When a Si atom (bonded to 1 H at 1.50 Å and 4 O at 1.65 to 1.78 Å; bonded to the added H; 5.1 Å into the amorphous SiO2 from the interface) at interstitial H (charge -1; 6.0 Å into the amorphous SiO2 from the interface) in a stack of Si(111)–SiO₂ interface is calculated with PBEsol ΔSCF on HSE06 geometries (remark: atoms' shifts narrowly missed their lab check; one small model of the interface; the frozen core made Si's shifts 12% too large in test molecules), the Si 2p chemical shift relative to the same atom in the absence of the defect is -1.90 eV, the initial-state term of ΔEB(Si 2p) relative to the same atom in the defect-free model is -1.61 eV and the core-hole screening contribution to the Si 2p shift with respect to the same atom in the absence of the defect is -0.29 eV. When a Si atom (bonded to 1 H at 1.74 Å and 4 C at 1.90 to 2.00 Å; bonded to the added H; 3.1 Å into the 4H-SiC from the interface at the Si face (0001) of 4H-SiC) at interstitial H (charge -1; 2.5 Å into the 4H-SiC from the interface at the Si face (0001) of 4H-SiC) in a stack of nitrided 4H-SiC/SiO₂ stack with (0001) and (000-1) interfaces is calculated with HSE06 ΔSCF (remark: atoms' shifts narrowly missed their lab check; one small model of the interface; the frozen core made Si's shifts 12% too large in test molecules), the Si 2p chemical shift relative to the same atom in the absence of the defect is -0.61 eV.